SOGGA predicts that TaPt2Se3Te3 (Cm) has a density of states within about 0.2 eV of the Fermi level of 0.498 states/eV per atom. vdW-DF-cx predicts that In5CP2N2 (C2/m, monoclinic) has a density of states within about 0.4 eV of the Fermi level of 0.433 states/eV per atom. r2SCAN meta-GGA predicts that Zr6CN2 (P-31m, trigonal) has a lattice constant a of 5.713 Å and a lattice constant c of 5.322 Å. PET-MAD-S 1.6 (machine-learned potential) predicts that TaWSi2C4 (Cm, monoclinic) has a volume of 12 Å³ per atom. BEEF-vdW gives Al substituting for Sn (site 1 of 3) in Ba2CuZn3Sn4 (C222) (1 in 12) (remark: doubtful) a density of states within about 0.4 eV of the Fermi level of 0.333 states/eV per atom. r2SCAN meta-GGA predicts that ordered Zr1.75Ti0.25Co (P1, triclinic) (middle dopant–dopant configuration) has a density of states within about 0.4 eV of the Fermi level of 1.054 states/eV per atom and an interaction energy of the pair (negative for attraction) of -0.040 eV. SCAN+rVV10 predicts that antimony-site silicon (Si_Sb) (next to 3 Al and 1 Ga) in ordered Ga0.625Al0.375Sb (Cmm2, orthorhombic) (substituted fraction x = 1/16) (remark: doubtful: it includes the strain energy of another functional's geometry) has a substitution energy of 0.9 eV. DFT (PBEsol) predicts that a ZrNb2VN4(100) slab (Imm2, orthorhombic) (thickness t = 5.9 Å) has a surface energy of 2.7 J/m². r2SCAN meta-GGA gives neutral boron at an interstitial site (B_i) in Ti3ZnN (Pm-3m, cubic) (supercell size: 35 atoms) a density of states within about 0.4 eV of the Fermi level of 0.633 states/eV per atom. GAM predicts that Cu2Ag2TiTe4 (C2, monoclinic) has a median energy of the optical transitions of 2.784 eV and an energy of mixing from Cu4TiTe4 and Ag4TiTe4 in the I-42m structure of 2.783 meV/atom. HISS predicts that tellurium-site arsenic (As_Te) (site 2 of 2) in ordered Ba0.5Sr0.5Te (R3m, rhombohedral) (substituted fraction x = 1/14) has a net spin moment of the cell of 1 μB. WC gives a neutral manganese self-interstitial (Mn_i) in PbSb2O6-type MnSb2O6 (supercell size: 27 atoms) a net spin moment of the cell of 20 μB and a largest spin moment on one atom of 4.516 μB. r2SCAN meta-GGA gives Y3MnAlPS6 (P1, triclinic) (middle dopant–dopant configuration) (remark: not the ground state) a net spin moment of the cell of 8 μB, a largest spin moment on one atom of 3.862 μB and an interaction energy of the pair (negative for attraction) of 0.693 eV. r²SCAN+rVV10 gives PdNb2Te6 (C2/m, monoclinic) a calculated band gap of 0.0 eV. vdW-DF-C09 predicts that S substituting for Se in RbPt2Se3 (R-3m) (1 in 12) (remark: doubtful: it includes the strain energy of another functional's geometry) has a substitution energy of -0.5 eV. HSE06 hybrid DFT gives Rh substituting for Zr in c-Zr3N4 (I-43d) (16.7% Rh) a calculated gap between filled and empty levels of 0.678 eV, a net spin moment of the cell of 1 μB and a largest spin moment on one atom of 0.516 μB. r2SCAN meta-GGA predicts that the (100) surface of Zr2PdSi2 (Immm) (3.8 Å film) has a work function of 3.7 eV. rev-vdW-DF2 predicts that magnesium-site silver (Ag_Mg) (next to 9 In and 3 Mg) in Mg4In3 (P63/m, hexagonal) (substituted fraction x = 1/16) has a density of states within about 0.4 eV of the Fermi level of 0.388 states/eV per atom. DFT (PBEsol) predicts that a Co4ZnGa3(10-10) slab (R-3m, rhombohedral) (thickness t = 4.6 Å) has a work function of 4.3 eV. PET-OMat-S (machine-learned potential) predicts that a neutral vacant nitrogen site (Va_N) in Zr6CN (P-31c, trigonal) (32-atom simulation cell, with respect to the elemental phases) has a formation energy of 4.2 eV. r²SCAN+SOC predicts that a SnSb3(10-11) slab (R-3m, rhombohedral) (thickness t = 12.3 Å) has a work function of 4.3 eV. HSE06 hybrid DFT gives neutral nitrogen at an interstitial site (N_i) in LaPdTl (P31m, trigonal) (supercell size: 27 atoms) a density of states within about 0.4 eV of the Fermi level of 0.539 states/eV per atom. HSE06 hybrid DFT gives Fe3Al (I4/mmm, tetragonal) (remark: doubtful: the run may have ended in a false, metastable or unconverged electronic or spin state) a magnetic moment of 2.0 μB per atom. Experimentally, Fe3Al (Fm-3m) has a saturation moment per atom of 1.3 μB. WC gives a (100) surface slab of Sc3SiN (film thickness ~9 Å, plane indexed on the ordered lattice, In replacing the outermost Sc atoms) a density of states within about 0.2 eV of the Fermi level of 0.526 states/eV per atom. DFT (PBEsol) gives Hf substituting for Ta (site 2 of 3) in TiTa3Mo4 (P4/mmm) (1 in 12) a substitution energy of 0.6 eV. r2SCAN meta-GGA predicts that Sc4Pt3Ga (R-3m, rhombohedral) has a lattice constant a of 4.663 Å and a lattice constant c of 22.95 Å. r2SCAN meta-GGA gives a neutral zinc-on-tellurium antisite defect (Zn_Te) (site 8 of 10) in MgCdZn8Te10 (P1, triclinic) (supercell size: 40 atoms) a mean outward shift of the defect site's first shell of neighbours of -0.008 Å and a largest shift of a host atom of 0.326 Å. r2SCAN meta-GGA predicts that TiWCo5RuAl4 (Pmmm, orthorhombic) has a formation energy of -0.4 eV per atom. HSE06+D3(BJ) predicts that a neutral vacant sulfur site (Va_S) (next to 3 Zr) in HfZrSSe3 (P3m1, trigonal) (48-atom simulation cell, with respect to the elemental phases) (remark: doubtful: it includes the strain energy of another functional's geometry) has a formation energy of 4.7 eV. HSEsol gives a ZnO(001) slab (Pbca, orthorhombic) (thickness t = 8.4 Å) (remark: doubtful: it includes the strain energy of another functional's geometry) a surface energy of 1.2 J/m². PET-OMAD-S (machine-learned potential) gives CsAsH (C2/m, monoclinic) (remark: without LO-TO splitting) a highest zone-center phonon of 1930 cm⁻¹. optB88-vdW gives a (110) surface slab of Ba2SrZn (ca. 8 Å thick, outermost barium exchanged for lanthanum) a density of states within about 0.2 eV of the Fermi level of 1.284 states/eV per atom.